First-principles data

ZrSe3 in P21/m | r²SCAN+D3(BJ) | lowest optical phonon at the zone centre (negative if imaginary) 48.51 cm⁻¹
orthorhombic In5GaP4Sb2 in C222, +0.5% [010] uniaxial strain | DFT (PBEsol) | lowest optical phonon at the zone centre (negative if imaginary) 42.56 cm⁻¹
rhombohedral CuInAl3GaO8 in R3m, -1.5% equibiaxial strain in (0001) | hybrid DFT (HSE06) | lowest optical phonon at the zone centre (negative if imaginary) 111.6 cm⁻¹
Ti2VCu in P42/mmc, on the lattice of Ti2VAu | hybrid DFT (HSE06) | lowest optical phonon at the zone centre (negative if imaginary) 89.64 cm⁻¹
trigonal BaMgAg2In2 in P-3m1 | PET-MAD-S 1.6 (machine-learned potential) | lowest optical phonon at the zone centre (negative if imaginary) 41.24 cm⁻¹
rhombohedral Ti2W3 in R-3m, +3% biaxial (0001) strain at constant perpendicular cell length | DFT (PBEsol) | lowest optical phonon at the zone centre (negative if imaginary) 133.1 cm⁻¹
cubic HfNiCuIn in F-43m, -1% equibiaxial strain in (001) | DFT (r2SCAN) | lowest optical phonon at the zone centre (negative if imaginary) 130.3 cm⁻¹
monoclinic TaTi3Si2Ge2 in Pm | DFT (PBEsol) | lowest optical phonon at the zone centre (negative if imaginary) 109.0 cm⁻¹ | electron-phonon coupling constant λ 0.360 | electrons' mean free path at 300 K 5.440 nm
rhombohedral SnGe2Si2 in R3m | DFT (PBEsol) | lowest optical phonon at the zone centre (negative if imaginary) 42.67 cm⁻¹
rhombohedral CdHg3Te4 in R3m | PET-MAD-S 1.6 (machine-learned potential) | lowest optical phonon at the zone centre (negative if imaginary) 10.71 cm⁻¹
rhombohedral InAlPSb in R3m, -2.4% equibiaxial strain in (0001) | DFT (PBEsol) | lowest optical phonon at the zone centre (negative if imaginary) 45.71 cm⁻¹
tetragonal YZr2Al in P4/mmm | rVV10 | lowest optical phonon at the zone centre (negative if imaginary) 139.2 cm⁻¹
hexagonal W2TiMoTe8 in P-6m2 | rVV10 | lowest optical phonon at the zone centre (negative if imaginary) 13.55 cm⁻¹
rhombohedral InAl5N4As2 in R3 | PET-OMAD-S (machine-learned potential) | lowest optical phonon at the zone centre (negative if imaginary) 97.13 cm⁻¹
rhombohedral EuSnSeTe in R-3m | DFT (PBEsol) | lowest optical phonon at the zone centre (negative if imaginary) 33.69 cm⁻¹
rhombohedral BeCd3TeS3 in R3m | DFT (r2SCAN) | lowest optical phonon at the zone centre (negative if imaginary) 46.42 cm⁻¹
cubic platinum digermanide in Fm-3m | DFT (r2SCAN) | lowest optical phonon at the zone centre (negative if imaginary) 162.4 cm⁻¹
rhombohedral Pb4SSe2Te in R3m, P = 2 GPa | SevenNet-0 (machine-learned potential) | lowest optical phonon at the zone centre (negative if imaginary) 34.25 cm⁻¹
orthorhombic LaScPt2 in Amm2 | DFT (r2SCAN) | lowest optical phonon at the zone centre (negative if imaginary) 55.48 cm⁻¹
Cu2HgTiS4 in I-42m | N12 | lowest optical phonon at the zone centre (negative if imaginary) 46.37 cm⁻¹
MgAuAl4 in C2/m | EAM (force field) | lowest optical phonon at the zone centre (negative if imaginary) 52.14 cm⁻¹
monoclinic PbSnSSe in P2/m, -1.6% equibiaxial strain in (010) | DFT (r2SCAN) | lowest optical phonon at the zone centre (negative if imaginary) -85.65 cm⁻¹
orthorhombic Ti3PtN in Pmmm | DFT (PBEsol) | lowest optical phonon at the zone centre (negative if imaginary) 76.88 cm⁻¹
WTi3CN in Amm2 | PET-MAD-S 1.6 (machine-learned potential) | lowest optical phonon at the zone centre (negative if imaginary) 88.91 cm⁻¹
TiGeO4 in Cmmm | DFT (LDA) | lowest optical phonon at the zone centre (negative if imaginary) 129.5 cm⁻¹
tetragonal HfIr2B2 in I4/mmm | hybrid DFT (HSE06) | lowest optical phonon at the zone centre (negative if imaginary) 110.9 cm⁻¹
cubic CaPdCu4 in F-43m, at the lattice parameters of CaPdAg4 | HISS | lowest optical phonon at the zone centre (negative if imaginary) -53.79 cm⁻¹
cubic NiIr3 in Pm-3m | HSE12s (remark: doubtful) | lowest optical phonon at the zone centre (negative if imaginary) 123.5 cm⁻¹
NiAu3 in P4/mmm, -1.5% biaxial strain in the (001) plane | EAM (force field) | lowest optical phonon at the zone centre (negative if imaginary) 62.36 cm⁻¹
orthorhombic Sc3As2S in Immm, -2% equibiaxial strain in (100) | DFT (r2SCAN) | lowest optical phonon at the zone centre (negative if imaginary) 123.8 cm⁻¹
rhombohedral Sc2TeS in R3m, +1% equibiaxial strain in (11-20) | PET-OMat-S (machine-learned potential) | lowest optical phonon at the zone centre (negative if imaginary) 133.2 cm⁻¹
trigonal Hf2SnS2Se4 in P3m1, +2% [11-20] uniaxial strain | r²SCAN+D3(BJ) | lowest optical phonon at the zone centre (negative if imaginary) 16.99 cm⁻¹